Crystal  Symmetry  System  Functional  Remark  Result
bare Ru(0001)  -  surface Ru atom (bonded to 9 Ru, and to Br of the adsorbate; level with the adsorbate-free surface's top heavy atom; one of 4 alike) beside intact adsorbed HfBr4, coverage 0.99 per nm²  PBEsol ΔSCF on r2SCAN+rVV10 geometries  its lab check passed, but had no case like this  core-level Ru 3d5/2 binding energy (from the Fermi level, calibrated to one measured line) 279.65 eV; core-level Ru 3d5/2 binding-energy shift (relative to the substrate's own line) -0.35 eV
decomposition of surface-bound Mo(C₂H₅)Br₃ to surface-bound Mo(C₂H₄)Br₃ and hydrogen adatom on Mo(110)  -  -  optB88-vdW//rev-vdW-DF2  the same calculation in rev-vdW-DF2 missed its lab check  activation barrier from the adsorbed reactant 0.68 eV
cubic MgO  Fm3̄m  F interstitial, at the lowest point of the migration energy curve  HSE06  not checked against measurements  isotropic principal value of the elastic dipole (positive if it expands the crystal) (charge -1, Fermi level at the valence band top) 20.2 eV
aqueous conversion of [Ba(HPO4)(H2O)8] (capped square antiprismatic, singlet, ligand bound by 1 phosphoryl O, protonated at phosphoryl O) to [Ba(HPO4)(H2O)6] (dodecahedral, singlet, ligand bound by 1 phosphoryl O and 1 phosphoryl OH, protonated at coordinated phosphoryl O)  -  balanced by liquid water; ligand, in any protonation state: phosphate  PBE0-D3(BJ)/SMD//B3LYP-D4 with no outer waters  not checked against measurements  standard Gibbs energy change at 25 °C 8.9 kJ/mol
gas-phase reaction SiMe(NMe2)3 + HF → SiF(NMe2)3 + CH4  -  -  ωB97M-V//PBE0-D3(BJ)  -  reaction enthalpy at 298 K -165.5 kJ/mol; Gibbs energy of reaction at 298 K and 1 bar -166 kJ/mol; Gibbs energy of reaction at 500 K and 1 bar -166 kJ/mol; Gibbs energy of reaction at 700 K and 1 bar -165 kJ/mol
dissociation of C₆F₁₂O⁻ into CF₃CF₂C(O)C(CF₃)₂ and F⁻ in the gas phase  -  parent molecule: perfluoro(2-methyl-3-pentanone)  ωB97M-V//ωB97X-D3(BJ)  not checked against measurements  dissociation energy at 0 K 2.80 eV
monoclinic HfO₂  -  vanadium substitutional on Hf, total spin moment of 1 μB in the 0 charge state and 2 μB in the -1 charge state  HISS  such values missed their lab check  vertical emission energy if radiative (electron capture at charge 0) 2.66 eV; vertical photoionization energy (electron release from charge -1) 5.14 eV
monolayer MoS₂ with 0.7 × 10¹⁴ cm⁻² of adsorbed oxygen  -  surface unit cell of 1.40 nm²  r2SCAN+rVV10  from a provisional projection  mean O-S ICOHP (added O bonded to 1 S) -12.47 eV; mean O-S bond order ICOBI (added O bonded to 1 S) 1.11